Calculated properties

PBEsol on HSE06 geometries run on zinc-blende GaP [F-43m, #216], Sn substitutional on P, charge 0, spin 1/2, about C1 symmetry, nucleus: P with 4 Ga at 2.36 to 2.38 Å, 3.82 Å from the atom with the most spin (remark: the isotropic part lacks core polarization; in a test radical the isotropic part was over 25% off the all-electron value) finished: isotropic ³¹P hyperfine coupling constant = 39.0 MHz, ³¹P anisotropic hyperfine coupling constant b (A∥ = a + 2b) = 20.3 MHz
HSE06 on r2SCAN geometries run on indium gallium oxide (amorphous, 1 In per 2 Ga), Ga atom (bonded to 5 O; 3.41 Å from the defect) at an O vacancy holding one H (charge +1; as H on metal; the missing O was bonded to 1 In and 3 Ga; nearest metals Ga at 1.9 Å, Ga at 1.9 Å, Ga at 2.2 Å, In at 2.3 Å and Ga at 3.4 Å) (remark: such values missed their lab check; a learned potential made the glass) finished: quadrupole interaction constant C_Q of the ⁷¹Ga nucleus = -19.5 MHz